DFT results

With harmonic transition-state theory on r²SCAN+rVV10//rev-vdW-DF2, we obtain for the dissociation of SiH2I2* into SiHI2* and H* on the Si-terminated NiSi2(111) surface precovered with 15.6 Si atoms/nm² (1.15 nm² cell) (remark: the same calculation in rev-vdW-DF2 missed its lab check on clean surfaces' barriers; a lower path, on which other bonds change too, may exist; only an estimate, as no saddle converged) a log₁₀ of the forward rate constant k_f (s⁻¹) at 200 °C of 5.9, a log₁₀ of the forward rate constant k_f (s⁻¹) at 300 °C of 6.9, a log₁₀ of the forward rate constant k_f (s⁻¹) at 400 °C of 7.7 and a base-10 logarithm of the reactive sticking coefficient at 300 °C of -5.7.
Calculations on the elementary step AlF2* + * → AlF* + F* on Pt(111) with harmonic transition-state theory on r²SCAN+rVV10//rev-vdW-DF2 (remark: the same calculation in rev-vdW-DF2 missed its lab check on barriers) yield a log₁₀ of the forward rate constant k_f (s⁻¹) at 200 °C of -4.2, a log₁₀ of the forward rate constant k_f (s⁻¹) at 300 °C of -1.3, a log₁₀ of the forward rate constant k_f (s⁻¹) at 400 °C of 0.7 and a log10 of the reverse rate coefficient in s⁻¹ per surface site at 300 °C, for unit coverages of the reacting species of 11.1.
With harmonic transition-state theory on optB88-vdW//rev-vdW-DF2, we obtain for splitting of Al(CH3)Cl2* into co-products AlCl2* and CH3* on the (0001) face of cobalt (remark: the same calculation in rev-vdW-DF2 missed its lab check on barriers; a bond is so stretched that an adsorbate may be little more than its pieces; the barrier may be far too high, as the path may not begin at the reactant's lowest pose; no saddle, as the path falls straight to the products) a log₁₀ of the forward rate constant k_f (s⁻¹) at 200 °C of 8.1, a log₁₀ of the forward rate constant k_f (s⁻¹) at 300 °C of 8.7 and a log₁₀ of the forward rate constant k_f (s⁻¹) at 400 °C of 9.2.
With harmonic transition-state theory on r²SCAN+rVV10//rev-vdW-DF2, we obtain for the elementary step CH2CH* + * → C2H2* + H* on Ir(100) (remark: the same calculation in rev-vdW-DF2 missed its lab check on barriers) a log₁₀ of the forward rate constant k_f (s⁻¹) at 200 °C of 11.0, a log₁₀ of the forward rate constant k_f (s⁻¹) at 300 °C of 11.4, a log₁₀ of the forward rate constant k_f (s⁻¹) at 400 °C of 11.7 and a log10 of the reverse rate coefficient in s⁻¹ per surface site at 300 °C, for unit coverages of the reacting species of 3.8.
Calculations on the reaction NiCp(NO)* → Ni(Cp)* + NO* on Ni/Si-terminated NiSi(111) precovered with 4.3 I per nm² (1.16 nm² cell) with harmonic transition-state theory on optB88-vdW//rev-vdW-DF2 (remark: the same calculation in rev-vdW-DF2 missed its lab check on clean surfaces' barriers; the layer rearranges into a higher form than its reference, and a lower one may exist; a lower path, on which other bonds change too, may exist; may be too fast, as any rise to the separated fragments isn't counted) yield a log₁₀ of the forward rate constant k_f (s⁻¹) at 200 °C of 5.4, a log₁₀ of the forward rate constant k_f (s⁻¹) at 300 °C of 6.7, a log₁₀ of the forward rate constant k_f (s⁻¹) at 400 °C of 7.5 and a common logarithm of the reaction probability per surface collision from the gas phase at 300 °C, layer blocking not included of 0.0.
With harmonic transition-state theory on RPBE//rev-vdW-DF2, we obtain for Al(CH3)3Br* dissociation into Al(CH3)3* and Br* on Al-terminated Al3Ta(110) with 8.6 preadsorbed C atoms per nm² (1.4 nm² cell) (remark: the surface itself rearranges; the layer rearranges into a lower form than its reference; the layer has a lower arrangement that the search missed; counts from the reactant's rearranged layer; may include a further rebuilding of the surface) a log₁₀ of the forward rate constant k_f (s⁻¹) at 200 °C of 4.1, a log₁₀ of the forward rate constant k_f (s⁻¹) at 300 °C of 5.8 and a log₁₀ of the forward rate constant k_f (s⁻¹) at 400 °C of 7.0.
Calculations on H2O* dissociation to OH* + H* on C6H6/Mo(110) with 1.7 C6H6 species/nm² (1.75 nm² cell) with harmonic transition-state theory on rev-vdW-DF2 (remark: this method missed its lab check on clean surfaces' barriers) yield a log₁₀ of the forward rate constant k_f (s⁻¹) at 200 °C of 9.9, a log₁₀ of the forward rate constant k_f (s⁻¹) at 300 °C of 10.4, a log₁₀ of the forward rate constant k_f (s⁻¹) at 400 °C of 10.7 and a log10 of the reverse rate coefficient in s⁻¹ per surface site at 300 °C, for unit coverages of the reacting species of -1.6.
With harmonic transition-state theory on optB88-vdW//rev-vdW-DF2, we obtain for the reaction (MeCp)* → cyclo[C(CH2)CHCHCHCH]* + H* on Rh(100) (remark: the same calculation in rev-vdW-DF2 missed its lab check on barriers) a log₁₀ of the forward rate constant k_f (s⁻¹) at 200 °C of 9.2, a log₁₀ of the forward rate constant k_f (s⁻¹) at 300 °C of 9.8, a log₁₀ of the forward rate constant k_f (s⁻¹) at 400 °C of 10.2 and a log10 of the reverse rate coefficient in s⁻¹ per surface site at 300 °C, for unit coverages of the reacting species of 6.7.
With harmonic transition-state theory on r²SCAN+rVV10//rev-vdW-DF2, we obtain for Ti(CH3)Cl3* dissociation into Ti(CH2)Cl3* and H* on Al-terminated Al3Ti(110) with 10.0 preadsorbed Cl atoms per nm² (1.4 nm² cell) (remark: the same calculation in rev-vdW-DF2 missed its lab check on clean surfaces' barriers; the surface itself rearranges; an adsorbed state may be short-lived; the layer has a lower arrangement that the search missed; the layer rearranges into a higher form than its reference, and a lower one may exist; may include a further rebuilding of the surface; a lower path may have been missed; may be too fast, as any rise to the separated fragments isn't counted) a log₁₀ of the forward rate constant k_f (s⁻¹) at 200 °C of -12.3, a log₁₀ of the forward rate constant k_f (s⁻¹) at 300 °C of -8.2 and a log₁₀ of the forward rate constant k_f (s⁻¹) at 400 °C of -5.3.
Calculations on the reaction Ni(Cp)* + H* → Ni* + CpH* on Al-terminated Ni2Al3(10-11) with harmonic transition-state theory on r²SCAN+rVV10//rev-vdW-DF2 (remark: the same calculation in rev-vdW-DF2 missed its lab check on barriers; the saddle is only one stage's, and another may be higher; DFT didn't follow the whole path) yield a log10 k_fwd (s⁻¹ per site, unit coverages) at 200 °C of -18.7, a log10 k_fwd (s⁻¹ per site, unit coverages) at 300 °C of -13.6, a log10 k_fwd (s⁻¹ per site, unit coverages) at 400 °C of -10.0 and a log10 of the reverse rate coefficient in s⁻¹ per surface site at 300 °C, for unit coverages of the reacting species of -1.1.
With harmonic transition-state theory on optB88-vdW//rev-vdW-DF2, we obtain for the reaction Sc(Me-amd)Cp2* → Sc(Me-amd)(Cp)* + (Cp)* on Sc/Si-terminated ScSi(010) (axes c < a < b) (Me-amd: N,N'-dimethylacetamidinate) (remark: the same calculation in rev-vdW-DF2 missed its lab check on barriers; an adsorbate's ring lies on the surface, and has nearly left its metal) a log₁₀ of the forward rate constant k_f (s⁻¹) at 200 °C of 12.7, a log₁₀ of the forward rate constant k_f (s⁻¹) at 300 °C of 12.8 and a log₁₀ of the forward rate constant k_f (s⁻¹) at 400 °C of 12.9.
Calculations on the reaction AlH3(N(CH3)3)* → AlH2(N(CH3)3)* + H* on Al-terminated θ-CuAl2(001) precovered with 21.9 Cu per nm² (1.46 nm² cell) with harmonic transition-state theory on RPBE//rev-vdW-DF2 (remark: the surface itself rearranges; the layer rearranges into a lower form than its reference; an adsorbed state may be short-lived; it may split as it lands; the layer has a lower arrangement that the search missed; counts from the reactant's rearranged layer; the layer is metastable; may be too fast, as any rise to the separated fragments isn't counted) yield a log₁₀ of the forward rate constant k_f (s⁻¹) at 200 °C of 12.1, a log₁₀ of the forward rate constant k_f (s⁻¹) at 300 °C of 12.2 and a log₁₀ of the forward rate constant k_f (s⁻¹) at 400 °C of 12.4.